Relaxed structures from a DFT study of Ti at the coincidence interface of Cu(111) with Mo(110)

They can include metastable forms and reference structures, such as a clean host or a free molecule. Learned potentials proposed many of the starting structures, and made any amorphous part.

A periodic cell (Cu119Mo64Ti), relaxed in r2SCAN with the first 36 atoms held:
184
Lattice="0 8.7579 0 -12.641 0 0 0 0.8356 21.565" pbc="T T T"
Mo -6.315 2.21 18.606
Mo -3.156 2.21 18.606
Mo -12.635 2.297 18.583
Mo -9.477 2.297 18.583
Mo -7.895 4.444 18.608
Mo -4.735 4.381 18.596
Mo -1.576 4.444 18.608
Mo -11.056 4.502 18.569
Mo -6.315 6.589 18.606
Mo -3.156 6.589 18.606
Mo -12.635 6.676 18.583
Mo -9.477 6.676 18.583
Mo -7.895 8.823 18.608
Mo -4.735 8.76 18.596
Mo -1.576 8.823 18.608
Mo -11.056 8.881 18.569
Cu -12.337 0.943 20.82
Cu -9.775 0.943 20.82
Cu -4.735 1.408 20.832
Cu -11.056 3.079 20.787
Cu -12.337 5.322 20.82
Cu -9.775 5.322 20.82
Cu -4.735 5.787 20.832
Cu -11.056 7.458 20.787
Cu -7.267 1.236 20.907
Cu -2.204 1.236 20.907
Cu -8.517 3.266 20.888
Cu -0.954 3.266 20.888
Cu -6.01 3.55 20.863
Cu -3.46 3.55 20.863
Cu -7.267 5.615 20.907
Cu -2.204 5.615 20.907
Cu -8.517 7.645 20.888
Cu -0.954 7.645 20.888
Cu -6.01 7.929 20.863
Cu -3.46 7.929 20.863
Cu -12.325 1.736 1.342
Cu -9.785 1.736 1.343
Cu -11.055 3.908 1.322
Cu -12.325 6.117 1.343
Cu -9.785 6.116 1.344
Cu -11.055 8.289 1.326
Cu -7.239 1.838 1.4
Cu -2.232 1.838 1.399
Cu -4.736 1.89 1.387
Cu -8.51 3.971 1.374
Cu -0.959 3.971 1.373
Cu -5.98 4.068 1.395
Cu -3.491 4.068 1.394
Cu -7.239 6.218 1.4
Cu -2.231 6.218 1.399
Cu -4.735 6.269 1.39
Cu -8.51 8.35 1.375
Cu -5.981 8.445 1.399
Cu -3.489 8.445 1.399
Cu -0.96 8.35 1.374
Cu -11.056 1.042 3.393
Cu -8.524 1.07 3.425
Cu -0.945 1.068 3.426
Cu -12.319 3.24 3.402
Cu -9.791 3.24 3.403
Cu -7.25 3.287 3.445
Cu -2.219 3.286 3.445
Cu -11.055 5.416 3.39
Cu -8.524 5.449 3.426
Cu -0.945 5.448 3.427
Cu -12.319 7.617 3.405
Cu -9.792 7.618 3.405
Cu -5.992 1.109 3.468
Cu -3.477 1.109 3.468
Cu -4.734 3.304 3.469
Cu -5.994 5.49 3.468
Cu -3.475 5.49 3.469
Cu -7.257 7.662 3.454
Cu -4.734 7.682 3.473
Cu -2.213 7.662 3.455
Cu -12.307 0.318 5.469
Cu -9.797 0.318 5.469
Cu -7.269 0.359 5.513
Cu -4.731 0.386 5.537
Cu -2.193 0.36 5.512
Cu -11.052 2.504 5.465
Cu -8.526 2.529 5.469
Cu -0.938 2.53 5.468
Cu -5.995 2.57 5.528
Cu -3.466 2.571 5.527
Cu -12.308 4.696 5.476
Cu -9.796 4.695 5.476
Cu -7.265 4.739 5.508
Cu -2.196 4.74 5.508
Cu -4.731 4.77 5.531
Cu -11.052 6.868 5.456
Cu -8.535 6.903 5.49
Cu -0.927 6.904 5.489
Cu -5.999 6.95 5.532
Cu -3.463 6.95 5.532
Cu -12.314 1.749 7.529
Cu -9.788 1.75 7.529
Cu -8.539 3.969 7.538
Cu -0.923 3.968 7.54
Cu -11.052 8.268 7.536
Cu -7.268 1.838 7.555
Cu -2.195 1.836 7.556
Cu -4.731 1.902 7.598
Cu -11.051 3.909 7.567
Cu -5.996 4.079 7.58
Cu -3.466 4.077 7.582
Cu -12.302 6.107 7.558
Cu -9.8 6.108 7.556
Cu -7.274 6.218 7.561
Cu -2.187 6.216 7.562
Cu -4.731 6.283 7.599
Cu -8.556 8.349 7.553
Cu -0.905 8.347 7.554
Cu -6.002 8.454 7.586
Cu -3.459 8.454 7.588
Cu -8.457 1.04 9.605
Cu -1.007 1.032 9.605
Cu -9.741 3.141 9.649
Cu -7.226 3.363 9.606
Cu -2.237 3.355 9.606
Cu -8.468 5.391 9.609
Cu -0.995 5.384 9.614
Cu -2.221 7.744 9.613
Cu -7.241 7.75 9.613
Ti -11.056 0.851 9.743
Cu -5.977 1.31 9.681
Cu -3.484 1.304 9.677
Cu -12.363 3.139 9.653
Cu -4.73 3.556 9.701
Cu -11.051 5.253 9.694
Cu -5.99 5.694 9.675
Cu -3.47 5.69 9.674
Cu -12.37 7.431 9.675
Cu -9.732 7.437 9.671
Cu -4.731 7.928 9.706
Mo -7.901 2.249 11.89
Mo -4.722 2.194 11.946
Mo -1.54 2.252 11.89
Mo -6.303 4.388 11.926
Mo -3.146 4.389 11.927
Mo -12.621 4.495 11.911
Mo -9.467 4.493 11.906
Mo -7.871 6.613 11.9
Mo -4.724 6.567 11.942
Mo -1.577 6.616 11.902
Mo -11.045 6.712 11.917
Mo -9.44 8.848 11.941
Mo -6.315 8.768 11.927
Mo -3.136 8.771 11.928
Mo -0.01 8.847 11.943
Mo -11.04 2.304 11.964
Mo -6.308 2.223 14.14
Mo -3.148 2.224 14.14
Mo -7.89 4.437 14.133
Mo -4.729 4.406 14.149
Mo -1.568 4.437 14.132
Mo -11.05 4.473 14.134
Mo -12.629 6.644 14.139
Mo -9.469 6.644 14.138
Mo -6.31 6.602 14.143
Mo -3.148 6.602 14.144
Mo -7.889 8.817 14.134
Mo -4.729 8.782 14.148
Mo -1.569 8.818 14.133
Mo -9.455 2.275 14.151
Mo -0.002 2.276 14.151
Mo -11.049 8.85 14.153
Mo -4.73 2.218 16.385
Mo -11.05 2.288 16.373
Mo -7.89 2.252 16.38
Mo -1.57 2.252 16.38
Mo -6.311 4.416 16.382
Mo -3.149 4.417 16.384
Mo -12.632 4.465 16.375
Mo -9.469 4.466 16.374
Mo -7.89 6.63 16.378
Mo -4.73 6.595 16.387
Mo -1.571 6.631 16.38
Mo -11.051 6.662 16.369
Mo -12.633 8.842 16.377
Mo -9.468 8.842 16.376
Mo -6.311 8.794 16.385
Mo -3.149 8.796 16.386

A periodic cell (Cu119Mo64Ti), relaxed in r2SCAN with the first 36 atoms held:
184
Lattice="0 8.7579 0 -12.641 0 0 0 0.8356 21.565" pbc="T T T"
Mo -6.315 2.21 18.606
Mo -3.156 2.21 18.606
Mo -12.635 2.297 18.583
Mo -9.477 2.297 18.583
Mo -7.895 4.444 18.608
Mo -4.735 4.381 18.596
Mo -1.576 4.444 18.608
Mo -11.056 4.502 18.569
Mo -6.315 6.589 18.606
Mo -3.156 6.589 18.606
Mo -12.635 6.676 18.583
Mo -9.477 6.676 18.583
Mo -7.895 8.823 18.608
Mo -4.735 8.76 18.596
Mo -1.576 8.823 18.608
Mo -11.056 8.881 18.569
Cu -12.337 0.943 20.82
Cu -9.775 0.943 20.82
Cu -4.735 1.408 20.832
Cu -11.056 3.079 20.787
Cu -12.337 5.322 20.82
Cu -9.775 5.322 20.82
Cu -4.735 5.787 20.832
Cu -11.056 7.458 20.787
Cu -7.267 1.236 20.907
Cu -2.204 1.236 20.907
Cu -8.517 3.266 20.888
Cu -0.954 3.266 20.888
Cu -6.01 3.55 20.863
Cu -3.46 3.55 20.863
Cu -7.267 5.615 20.907
Cu -2.204 5.615 20.907
Cu -8.517 7.645 20.888
Cu -0.954 7.645 20.888
Cu -6.01 7.929 20.863
Cu -3.46 7.929 20.863
Cu -12.335 1.736 1.341
Cu -9.795 1.737 1.345
Cu -11.065 3.911 1.326
Cu -12.334 6.112 1.338
Cu -9.795 6.116 1.343
Cu -11.064 8.291 1.327
Cu -7.249 1.839 1.403
Cu -2.243 1.837 1.398
Cu -4.748 1.89 1.388
Cu -8.521 3.973 1.377
Cu -0.97 3.971 1.372
Cu -5.994 4.068 1.399
Cu -3.5 4.066 1.396
Cu -7.247 6.221 1.399
Cu -2.242 6.217 1.397
Cu -4.748 6.271 1.384
Cu -8.52 8.353 1.376
Cu -5.993 8.446 1.402
Cu -3.5 8.446 1.396
Cu -0.97 8.351 1.373
Cu -11.076 1.043 3.398
Cu -8.545 1.074 3.43
Cu -0.966 1.068 3.425
Cu -12.34 3.24 3.4
Cu -9.812 3.242 3.404
Cu -11.075 5.424 3.396
Cu -0.966 5.448 3.423
Cu -8.538 5.456 3.42
Cu -12.339 7.613 3.396
Cu -9.812 7.621 3.405
Cu -6.012 1.112 3.471
Cu -3.497 1.109 3.467
Cu -7.276 3.287 3.456
Cu -4.755 3.303 3.47
Cu -2.233 3.28 3.45
Cu -6.013 5.492 3.469
Cu -3.502 5.49 3.458
Cu -7.278 7.668 3.456
Cu -4.753 7.683 3.471
Cu -2.233 7.66 3.451
Cu -12.339 0.305 5.458
Cu -9.828 0.323 5.477
Cu -7.297 0.369 5.516
Cu -4.76 0.389 5.537
Cu -2.224 0.357 5.508
Cu -11.085 2.504 5.467
Cu -8.567 2.531 5.491
Cu -0.957 2.522 5.48
Cu -6.027 2.572 5.533
Cu -3.492 2.566 5.529
Cu -12.338 4.698 5.468
Cu -9.818 4.707 5.456
Cu -7.294 4.747 5.512
Cu -2.234 4.739 5.489
Cu -4.763 4.768 5.533
Cu -11.083 6.883 5.473
Cu -8.562 6.912 5.486
Cu -3.494 6.946 5.527
Cu -0.959 6.899 5.486
Cu -6.026 6.956 5.528
Cu -12.342 1.711 7.533
Cu -11.077 3.929 7.537
Cu -8.577 3.984 7.539
Cu -0.968 3.969 7.525
Cu -9.834 6.133 7.537
Cu -0.958 8.326 7.548
Cu -8.584 8.365 7.544
Cu -9.854 1.75 7.556
Cu -2.214 1.827 7.567
Cu -7.316 1.852 7.567
Cu -4.771 1.904 7.598
Cu -6.041 4.083 7.59
Cu -3.509 4.068 7.575
Cu -12.34 6.109 7.559
Cu -7.308 6.235 7.561
Cu -2.229 6.199 7.554
Cu -4.774 6.284 7.595
Cu -11.092 8.29 7.567
Cu -3.501 8.448 7.581
Cu -6.039 8.464 7.589
Cu -1.054 0.947 9.627
Cu -8.545 1.067 9.603
Cu -9.771 3.133 9.639
Cu -2.312 3.348 9.604
Cu -7.288 3.405 9.633
Cu -8.532 5.439 9.594
Cu -1.026 5.405 9.621
Cu -9.781 7.5 9.646
Cu -2.3 7.683 9.604
Cu -7.297 7.791 9.628
Cu -11.071 0.829 9.703
Cu -6.046 1.331 9.687
Cu -3.526 1.286 9.655
Ti -12.38 3.064 9.734
Cu -4.8 3.548 9.707
Cu -11.065 5.302 9.664
Cu -3.537 5.65 9.654
Cu -6.047 5.717 9.683
Cu -12.391 7.471 9.675
Cu -4.783 7.931 9.703
Mo -7.873 2.228 11.914
Mo -4.7 2.187 11.939
Mo -1.556 2.254 11.926
Mo -6.295 4.392 11.936
Mo -3.123 4.406 11.917
Mo -9.476 4.471 11.886
Mo -7.871 6.604 11.906
Mo -4.715 6.566 11.941
Mo -11.033 6.694 11.914
Mo -1.55 6.656 11.904
Mo -9.429 8.831 11.905
Mo -6.287 8.764 11.933
Mo -3.136 8.778 11.915
Mo -12.601 8.891 11.91
Mo -10.983 2.29 11.958
Mo -12.619 4.482 11.959
Mo -6.3 2.22 14.145
Mo -3.138 2.228 14.141
Mo -9.458 2.268 14.132
Mo -7.878 4.432 14.134
Mo -4.719 4.403 14.144
Mo -9.46 6.644 14.127
Mo -6.3 6.602 14.146
Mo -3.137 6.608 14.14
Mo -12.621 6.655 14.132
Mo -11.039 8.841 14.139
Mo -7.878 8.809 14.138
Mo -4.717 8.782 14.148
Mo -1.558 8.816 14.139
Mo -12.626 2.274 14.154
Mo -1.572 4.447 14.153
Mo -11.027 4.471 14.151
Mo -7.882 2.248 16.382
Mo -4.723 2.217 16.386
Mo -11.044 2.283 16.372
Mo -1.566 2.252 16.385
Mo -6.306 4.416 16.384
Mo -3.144 4.419 16.385
Mo -12.627 4.469 16.377
Mo -9.464 4.463 16.372
Mo -7.884 6.628 16.379
Mo -4.724 6.596 16.384
Mo -1.564 6.634 16.385
Mo -11.045 6.665 16.368
Mo -12.627 8.843 16.373
Mo -9.463 8.841 16.37
Mo -6.304 8.793 16.386
Mo -3.143 8.797 16.384

A periodic cell (Cu119Mo64Ti), relaxed in r2SCAN with the first 36 atoms held:
184
Lattice="0 8.7579 0 -12.641 0 0 0 0.8356 21.565" pbc="T T T"
Mo -6.315 2.21 18.606
Mo -3.156 2.21 18.606
Mo -12.635 2.297 18.583
Mo -9.477 2.297 18.583
Mo -7.895 4.444 18.608
Mo -4.735 4.381 18.596
Mo -1.576 4.444 18.608
Mo -11.056 4.502 18.569
Mo -6.315 6.589 18.606
Mo -3.156 6.589 18.606
Mo -12.635 6.676 18.583
Mo -9.477 6.676 18.583
Mo -7.895 8.823 18.608
Mo -4.735 8.76 18.596
Mo -1.576 8.823 18.608
Mo -11.056 8.881 18.569
Cu -12.337 0.943 20.82
Cu -9.775 0.943 20.82
Cu -4.735 1.408 20.832
Cu -11.056 3.079 20.787
Cu -12.337 5.322 20.82
Cu -9.775 5.322 20.82
Cu -4.735 5.787 20.832
Cu -11.056 7.458 20.787
Cu -7.267 1.236 20.907
Cu -2.204 1.236 20.907
Cu -8.517 3.266 20.888
Cu -0.954 3.266 20.888
Cu -6.01 3.55 20.863
Cu -3.46 3.55 20.863
Cu -7.267 5.615 20.907
Cu -2.204 5.615 20.907
Cu -8.517 7.645 20.888
Cu -0.954 7.645 20.888
Cu -6.01 7.929 20.863
Cu -3.46 7.929 20.863
Cu -12.324 1.748 1.342
Cu -9.783 1.748 1.343
Cu -11.054 3.922 1.325
Cu -12.322 6.128 1.339
Cu -9.785 6.128 1.34
Cu -11.054 8.302 1.328
Cu -7.235 1.848 1.401
Cu -2.232 1.848 1.401
Cu -4.734 1.899 1.388
Cu -8.507 3.983 1.373
Cu -0.959 3.983 1.372
Cu -5.98 4.078 1.397
Cu -3.487 4.077 1.397
Cu -7.236 6.229 1.399
Cu -2.232 6.229 1.4
Cu -4.734 6.279 1.387
Cu -8.507 8.362 1.374
Cu -0.959 8.362 1.373
Cu -5.979 8.456 1.399
Cu -3.488 8.456 1.399
Cu -11.052 1.066 3.394
Cu -8.518 1.091 3.426
Cu -0.946 1.09 3.427
Cu -12.318 3.261 3.401
Cu -9.786 3.262 3.401
Cu -7.25 3.303 3.449
Cu -11.053 5.445 3.393
Cu -8.523 5.473 3.416
Cu -0.94 5.472 3.417
Cu -12.319 7.641 3.403
Cu -9.786 7.642 3.402
Cu -5.986 1.126 3.472
Cu -3.476 1.126 3.473
Cu -4.731 3.322 3.468
Cu -2.212 3.303 3.451
Cu -5.987 5.509 3.468
Cu -3.474 5.508 3.47
Cu -7.249 7.683 3.456
Cu -4.731 7.696 3.474
Cu -2.214 7.683 3.458
Cu -12.306 0.356 5.466
Cu -9.789 0.356 5.466
Cu -7.256 0.387 5.518
Cu -4.725 0.401 5.542
Cu -2.196 0.389 5.518
Cu -11.048 2.54 5.461
Cu -8.524 2.557 5.484
Cu -5.99 2.592 5.526
Cu -3.462 2.592 5.526
Cu -0.929 2.558 5.484
Cu -12.302 4.735 5.463
Cu -9.793 4.735 5.462
Cu -7.27 4.771 5.492
Cu -4.726 4.788 5.537
Cu -2.182 4.773 5.492
Cu -11.048 6.923 5.46
Cu -8.526 6.936 5.483
Cu -0.927 6.937 5.483
Cu -5.987 6.968 5.547
Cu -3.465 6.969 5.547
Cu -12.289 1.793 7.535
Cu -9.799 1.792 7.534
Cu -11.045 3.97 7.546
Cu -8.554 4.016 7.529
Cu -0.894 4.017 7.532
Cu -12.288 6.174 7.534
Cu -9.802 6.173 7.532
Cu -11.044 8.348 7.544
Cu -8.544 8.396 7.536
Cu -0.904 8.398 7.538
Cu -7.264 1.875 7.571
Cu -4.724 1.921 7.604
Cu -2.184 1.877 7.574
Cu -6.024 4.101 7.563
Cu -3.427 4.102 7.565
Cu -7.279 6.255 7.565
Cu -2.17 6.255 7.568
Cu -5.992 8.469 7.602
Cu -3.456 8.47 7.604
Cu -4.724 6.27 7.65
Cu -8.54 1.102 9.594
Cu -0.905 1.104 9.595
Cu -12.293 3.159 9.647
Cu -9.793 3.158 9.645
Cu -7.309 3.432 9.615
Cu -2.135 3.434 9.618
Cu -8.537 5.47 9.593
Cu -0.908 5.471 9.596
Cu -12.306 7.536 9.641
Cu -9.78 7.536 9.64
Cu -7.301 7.838 9.627
Cu -2.142 7.841 9.629
Cu -11.043 0.918 9.668
Cu -6.018 1.329 9.687
Cu -3.424 1.331 9.689
Cu -11.043 5.302 9.671
Cu -6.062 5.8 9.715
Cu -3.381 5.802 9.717
Cu -4.721 7.973 9.727
Ti -4.721 3.652 9.777
Mo -7.867 2.229 11.89
Mo -1.582 2.231 11.892
Mo -11.042 2.292 11.921
Mo -12.632 4.472 11.908
Mo -9.456 4.471 11.906
Mo -4.726 6.524 11.935
Mo -7.904 6.622 11.902
Mo -1.545 6.623 11.904
Mo -11.044 6.676 11.915
Mo -6.305 8.743 11.93
Mo -3.146 8.745 11.933
Mo -12.622 8.853 11.906
Mo -9.465 8.851 11.905
Mo -4.726 2.176 11.986
Mo -6.334 4.388 11.962
Mo -3.117 4.388 11.963
Mo -12.63 2.267 14.126
Mo -9.47 2.267 14.127
Mo -7.889 4.431 14.133
Mo -1.57 4.431 14.134
Mo -11.051 4.466 14.13
Mo -12.631 6.647 14.129
Mo -9.469 6.646 14.129
Mo -11.05 8.844 14.129
Mo -7.89 8.809 14.133
Mo -1.569 8.809 14.133
Mo -6.323 2.213 14.165
Mo -3.137 2.213 14.166
Mo -4.729 4.396 14.171
Mo -6.311 6.603 14.152
Mo -3.149 6.602 14.153
Mo -4.729 8.772 14.153
Mo -7.891 2.247 16.38
Mo -4.731 2.211 16.393
Mo -1.57 2.248 16.38
Mo -11.051 2.281 16.365
Mo -6.313 4.414 16.391
Mo -3.147 4.414 16.392
Mo -12.631 4.463 16.371
Mo -9.47 4.462 16.372
Mo -7.89 6.627 16.379
Mo -4.731 6.594 16.389
Mo -1.572 6.628 16.38
Mo -11.051 6.663 16.366
Mo -12.632 8.842 16.369
Mo -9.471 8.842 16.369
Mo -6.311 8.791 16.389
Mo -3.15 8.791 16.389

A periodic cell (Cu119Mo64Ti), relaxed in r2SCAN with the first 36 atoms held:
184
Lattice="0 8.7579 0 -12.641 0 0 0 0.8356 21.565" pbc="T T T"
Mo -6.315 2.21 18.606
Mo -3.156 2.21 18.606
Mo -12.635 2.297 18.583
Mo -9.477 2.297 18.583
Mo -7.895 4.444 18.608
Mo -4.735 4.381 18.596
Mo -1.576 4.444 18.608
Mo -11.056 4.502 18.569
Mo -6.315 6.589 18.606
Mo -3.156 6.589 18.606
Mo -12.635 6.676 18.583
Mo -9.477 6.676 18.583
Mo -7.895 8.823 18.608
Mo -4.735 8.76 18.596
Mo -1.576 8.823 18.608
Mo -11.056 8.881 18.569
Cu -12.337 0.943 20.82
Cu -9.775 0.943 20.82
Cu -4.735 1.408 20.832
Cu -11.056 3.079 20.787
Cu -12.337 5.322 20.82
Cu -9.775 5.322 20.82
Cu -4.735 5.787 20.832
Cu -11.056 7.458 20.787
Cu -7.267 1.236 20.907
Cu -2.204 1.236 20.907
Cu -8.517 3.266 20.888
Cu -0.954 3.266 20.888
Cu -6.01 3.55 20.863
Cu -3.46 3.55 20.863
Cu -7.267 5.615 20.907
Cu -2.204 5.615 20.907
Cu -8.517 7.645 20.888
Cu -0.954 7.645 20.888
Cu -6.01 7.929 20.863
Cu -3.46 7.929 20.863
Cu -12.315 1.747 1.341
Cu -9.774 1.747 1.343
Cu -11.043 3.923 1.323
Cu -12.314 6.127 1.341
Cu -9.773 6.126 1.345
Cu -11.044 8.3 1.325
Cu -7.225 1.849 1.397
Cu -2.22 1.849 1.4
Cu -4.724 1.9 1.387
Cu -8.5 3.983 1.372
Cu -0.95 3.983 1.374
Cu -5.969 4.076 1.397
Cu -3.477 4.075 1.399
Cu -7.225 6.227 1.398
Cu -2.221 6.228 1.402
Cu -4.723 6.278 1.389
Cu -8.498 8.361 1.374
Cu -0.95 8.36 1.376
Cu -5.969 8.454 1.397
Cu -3.477 8.454 1.399
Cu -11.033 1.063 3.394
Cu -8.499 1.091 3.424
Cu -0.925 1.089 3.424
Cu -12.294 3.262 3.394
Cu -9.769 3.262 3.401
Cu -7.236 3.304 3.443
Cu -11.033 5.444 3.394
Cu -8.498 5.47 3.425
Cu -0.926 5.47 3.429
Cu -12.298 7.638 3.403
Cu -9.767 7.641 3.401
Cu -5.968 1.126 3.463
Cu -3.454 1.127 3.466
Cu -4.711 3.321 3.473
Cu -2.192 3.303 3.456
Cu -5.966 5.506 3.471
Cu -3.455 5.501 3.471
Cu -7.23 7.68 3.452
Cu -4.71 7.696 3.475
Cu -2.194 7.68 3.458
Cu -12.277 0.351 5.466
Cu -9.76 0.351 5.467
Cu -7.229 0.384 5.509
Cu -4.696 0.407 5.532
Cu -2.165 0.387 5.507
Cu -11.015 2.538 5.46
Cu -8.502 2.556 5.479
Cu -5.975 2.595 5.511
Cu -3.431 2.592 5.532
Cu -0.888 2.56 5.468
Cu -12.275 4.731 5.462
Cu -9.76 4.735 5.466
Cu -7.23 4.763 5.511
Cu -2.169 4.763 5.522
Cu -11.016 6.918 5.461
Cu -8.496 6.934 5.484
Cu -0.899 6.935 5.488
Cu -5.959 6.97 5.54
Cu -3.432 6.962 5.533
Cu -4.693 4.783 5.555
Cu -12.239 1.79 7.526
Cu -9.758 1.784 7.543
Cu -10.999 3.968 7.541
Cu -8.506 4.008 7.539
Cu -0.858 4.022 7.535
Cu -12.245 6.175 7.528
Cu -9.754 6.163 7.541
Cu -11 8.344 7.544
Cu -8.502 8.385 7.539
Cu -0.873 8.398 7.548
Cu -7.248 1.868 7.553
Cu -4.715 1.926 7.572
Cu -2.117 1.877 7.551
Cu -5.965 4.097 7.595
Cu -3.413 4.071 7.636
Cu -7.235 6.245 7.562
Cu -2.144 6.248 7.57
Cu -4.683 6.29 7.617
Cu -5.952 8.48 7.598
Cu -3.414 8.477 7.589
Cu -8.483 1.056 9.614
Cu -0.834 1.114 9.599
Cu -12.24 3.174 9.618
Cu -7.229 3.394 9.614
Cu -8.47 5.432 9.611
Cu -0.839 5.532 9.59
Cu -12.244 7.569 9.627
Cu -7.232 7.782 9.613
Cu -2.122 7.811 9.636
Cu -10.976 0.918 9.674
Cu -6.001 1.343 9.663
Cu -9.723 3.138 9.654
Cu -2.058 3.508 9.656
Cu -4.72 3.652 9.745
Cu -10.988 5.299 9.666
Cu -5.989 5.731 9.681
Cu -3.385 5.747 9.702
Cu -9.722 7.511 9.651
Cu -4.696 7.925 9.703
Ti -3.415 1.427 9.764
Mo -1.576 2.223 11.935
Mo -11.073 2.294 11.912
Mo -7.903 2.252 11.912
Mo -3.172 4.346 11.924
Mo -6.348 4.408 11.927
Mo -12.631 4.459 11.896
Mo -9.483 4.475 11.911
Mo -4.738 6.547 11.941
Mo -7.902 6.632 11.907
Mo -1.574 6.581 11.907
Mo -11.056 6.673 11.914
Mo -9.471 8.848 11.914
Mo -6.29 8.769 11.904
Mo -0.002 8.833 11.903
Mo -4.795 2.191 11.983
Mo -3.139 8.761 11.97
Mo -6.321 2.224 14.145
Mo -9.481 2.268 14.132
Mo -0.001 2.262 14.129
Mo -7.902 4.439 14.139
Mo -1.581 4.429 14.139
Mo -11.062 4.465 14.127
Mo -9.479 6.647 14.131
Mo -6.321 6.604 14.141
Mo -3.16 6.591 14.146
Mo -0.001 6.637 14.126
Mo -11.059 8.844 14.125
Mo -7.901 8.816 14.134
Mo -3.153 2.214 14.168
Mo -4.741 4.408 14.158
Mo -4.752 8.775 14.169
Mo -1.569 8.798 14.154
Mo -4.738 2.216 16.392
Mo -1.575 2.247 16.385
Mo -11.057 2.283 16.365
Mo -7.899 2.251 16.382
Mo -6.318 4.416 16.385
Mo -3.155 4.415 16.388
Mo -9.477 4.464 16.371
Mo 0 4.461 16.369
Mo -7.898 6.631 16.38
Mo -4.736 6.592 16.389
Mo -1.577 6.624 16.383
Mo -11.057 6.661 16.364
Mo -12.637 8.838 16.37
Mo -9.474 8.84 16.371
Mo -6.317 8.794 16.385
Mo -3.155 8.789 16.393
